Co (P63/mmc), cleavage through a sheet of In on Co sites in the (0001) plane, 4.78 In per nm² or 1 per 4 primitive cells of the plane, neutral cell, cut between atomic planes 1.98 Å apart / PBEsol / energy per unit area to pull the two half-crystals rigidly apart by 2.2 Å 3.903 J/m2 / unrelaxed W_sep at large separation 4.180 J/m2